formula	system	method	remark	C_Q (e²qQ/h) of ⁶⁷Zn [MHz]
amorphous In-Zn oxide (In:Zn = 1:3)	Zn atom (bonded to 4 O at 1.93 to 1.97 Å), defect-free, quenched sample 1	r2SCAN with semicore states	such values missed their lab check; a learned potential made the glass	-11.9